At the RPBE on r2SCAN geometries level, Ta interstitial migration in TiN (Fm-3m, cubic) (remark: not checked against measurements; a lower path may be missing) shows a barrier to long-range 3D migration of 2.23 eV and a solution energy at the highest saddle point, relative to bulk Ta of 11.97 eV.

At the r2SCAN level, vacancy-assisted Co migration in TiSi₂ (Fddd, orthorhombic) (on the Ti sublattice, in a pair with one Ti vacancy, cell setting with a < b < c) (remark: not checked against measurements; a structure wasn't relaxed in its final electronic state; an upper bound; activation energies built on it missed their lab check) shows a migration barrier Em (∥ [011]) of 4.22 eV, an upper bound on the migration barrier for three-dimensional diffusion of 4.23 eV and a peak energy of the highest impurity–vacancy exchange step, measured from the most strongly bound impurity–vacancy pair of 2.46 eV.

According to r2SCAN, Ga-vacancy-assisted migration of Ga-site Ca in GaN (path: the lowest for long-range travel within one plane, charge -4) (remark: the pair may not be bound; not checked against measurements) has an activation energy for migration of 2.17 eV.

At the RPBE level, the Al adatom on the CsCl-type RuAl(110) surface with mixed Al/Ru termination (bulk-truncated surface) (remark: the same calculation in r2SCAN missed its lab check on pure metals' adatoms; uses lower magnetic states in which it wasn't relaxed) shows an energy barrier to migration parallel to [001] of 0.75 eV, a diffusion activation energy parallel to [001], including the defect formation energy, for the stoichiometric crystal at 300 °C of 1.14 eV, a migration barrier across [001] of 0.89 eV and a diffusion activation energy Q = E_f + Em across [001], stoichiometric crystal at 300 °C of 1.28 eV.

At the optB86b-vdW on r2SCAN geometries level, vacancy-assisted Cu migration in Ti₂AlC (P6₃/mmc, hexagonal) (on the Al sublattice, in a pair with one Al vacancy) (remark: not checked against measurements; activation energies built on it missed their lab check) shows a migration energy in the (001) plane of 0.85 eV and a peak energy of the highest impurity–vacancy exchange step, measured from the most strongly bound impurity–vacancy pair of 0.33 eV.

According to r2SCAN, Y migration by the vacancy mechanism in alpha-Al2O3 (R-3c) (path: the lowest for long-range travel, on Al's site, paired with a vacancy of Al, charge -3) (remark: not checked against measurements) has an activation energy for migration of 2.46 eV.

According to optB86b-vdW on r2SCAN geometries, Mo migration by the vacancy mechanism in Nb2N (P-31m) (on Nb's site, paired with a vacancy of Nb) (remark: not checked against measurements; a lower path may be missing; activation energies built on it missed their lab check) has a migration energy in the (001) plane of 3.22 eV and a peak energy of the highest impurity–vacancy exchange step, measured from the most strongly bound impurity–vacancy pair of 3.22 eV.

At the PBEsol level, F interstitial migration in Ta (Im-3m, cubic) (path: the lowest for long-range travel) shows an activation energy for migration of 0.44 eV.